{"formula": "strontium nitride hydride", "sg": "No. 166", "xc": "DFT-PBE", "net magnetic moment [μB per atom]": 0.0}
{"formula": "phosphorus oxynitride", "sg": "No. 9", "xc": "DFT-r2SCAN", "density [g/cm³]": 2.69, "cohesive energy [eV/atom]": 4.95}
{"formula": "LiMoNS", "sg": "No. 8", "xc": "r²SCAN+rVV10", "formation energy [eV per atom]": -0.9}
{"formula": "Sn₂(BF₄)F₃", "sg": "No. 12", "case": "species: BF3, start: crystal", "xc": "r²SCAN+rVV10", "remark": "the crystal is unstable", "mean energy to give off all its BF3 as a solid [eV per formula unit]": 0.56}
{"formula": "Tl2PtI4Cl2", "sg": "P42/mnm", "xc": "r²SCAN+rVV10", "volume [Å³ per atom]": 33}
{"formula": "NaZn4Sb3", "sg": "R-3m", "xc": "PBE, from the elastic constants", "longitudinal sound speed of a polycrystal [km/s]": 3.05, "shear sound speed of a polycrystal [km/s]": 1.59, "Debye temperature from the elastic constants [K]": 175}
{"formula": "Ca₇La₂Os", "sg": "No. 164", "xc": "DFT-r2SCAN", "density [g/cm³]": 2.98, "cohesive energy [eV/atom]": 3.06}
{"formula": "LiAuI2", "sg": "P-42m", "xc": "r²SCAN+rVV10", "formation energy [eV per atom]": -0.7}
{"formula": "Tl₂HgGeO₄", "sg": "No. 121", "xc": "r²SCAN+rVV10", "formation energy [eV per atom]": -1.0}
{"formula": "V₂O₂F", "sg": "No. 15", "xc": "DFT-r2SCAN", "volume [Å³ per atom]": 11}
{"formula": "Ba₂UO₅", "sg": "No. 15", "case": "spin polarisation off", "xc": "DFT-PBE", "formation energy [eV per atom]": -3.1}
{"formula": "BeH(BH₄)", "sg": "No. 24", "xc": "DFT-PBE", "density [g/cm³]": 0.67, "cohesive energy [eV/atom]": 3.13}